Simulation summary

compound; symmetry; system; method; remark; result
coincidence interface of Ir(111) with TiN(001); -; matched at 16:11 surface cells, rotated by 4.3°, TiN strained by 3.6% and 0.3%; r2SCAN meta-GGA; "an idealized interface; the partner is strained, as a thick film wouldn't be; a lower structure may exist"; "lowest formation energy of an interfacial Ir vacancy (against bulk Ir) 1.14 eV; lowest formation energy of an interfacial Ir interstitial (against bulk Ir) 4.07 eV"
alpha-quartz SiO2; P3221; interstitial Pt, charge 0, atom: O with 2 Si at 1.64 to 1.80 Å and 1 Pt at 2.01 Å, 2.0 Å from the defect; r2SCAN meta-GGA; -; "ground-state Bader charge of O -1.44 e; change in O Bader charge relative to the perfect crystal 0.18 e"
the reaction N2* → 2 N* on Ir(111) precovered with 3.9 NH per nm²; -; 1.03 nm² cell; rev-vdW-DF2; "this method missed its lab check on clean surfaces' barriers; the barrier may be far too high, as the path may not begin at the reactant's lowest pose; counts from the reactant's rearranged layer; the top may be too high, as its layer is in a higher form than the reactant's; the search may have missed a lower arrangement of the layer"; "apparent activation energy relative to the gas-phase reactant 2.32 eV; transition-state destabilisation relative to the clean surface, both energies referenced to the gas (positive = less stable) 0.50 eV"
reaction Al(C2H5)(Cp)* → Al(C2H5)* + (Cp)* on Al/Ni-terminated NiAl(110); -; -; r2SCAN+rVV10//rev-vdW-DF2; this method puts whole depositions too far uphill; reaction energy with each species adsorbed separately -0.34 eV